Computed values

Within RPBE//r2SCAN+rVV10, the reaction O(surface) + Br2(g) → 2 Br(surface) + 1/2 O2(g) on initially bare rutile GeO2(110), after replacing 1.9 O per nm² by 2 Br each (1.07 nm² cell) (remark: not checked against measurements; sensitive to the slab's thickness) is found to have a cumulative average reaction energy up to this coverage, starting from zero of 1.00 eV.

The reaction H(surface) + HI(g) → I(surface) + H2(g) on H-terminated Si(110) (one H per top Si atom) with 9.6 H per nm² replaced by I (surface unit cell of 1.25 nm²) was studied in RPBE//r2SCAN+rVV10 (remark: r2SCAN+rVV10 missed its lab check on metals; a rebuilt layer, which a real surface needn't reach), where its cumulative average reaction energy up to this coverage, starting from zero equals -0.03 eV and its coverage-averaged reaction energy, 7.2 nm⁻² → this coverage equals 0.62 eV.

The reaction Br(g) → Br(surface) on Ru(10-10) + 6.5 Br/nm² (adsorbed on the bare surface) (surface unit cell of 0.92 nm²) was studied in rev-vdW-DF2//r2SCAN+rVV10 (remark: r2SCAN+rVV10 missed its lab check; r2SCAN+rVV10's magnetism here may be an artefact), where its cumulative average reaction energy up to this coverage, starting from zero equals -3.56 eV.

The reaction O(g) → O(surface) on O/H:Ge(100)-(2×1) (one H on every dimer atom, 0.8 O nm⁻²) (surface unit cell of 1.28 nm²) was studied in RPBE//r2SCAN+rVV10 (remark: r2SCAN+rVV10 missed its lab check on metals), where its cumulative average reaction energy up to this coverage, starting from zero equals -5.11 eV.

The reaction Cl(g) → Cl(surface) on Cl/4H-SiC(11-20) at 14.9 Cl per nm², starting from the bare surface (surface unit cell of 1.07 nm²) was studied in HSE06//r2SCAN+rVV10 (remark: r2SCAN+rVV10 missed its lab check on metals; a rebuilt layer, which a real surface needn't reach), where its cumulative average reaction energy up to this coverage, starting from zero equals -2.99 eV.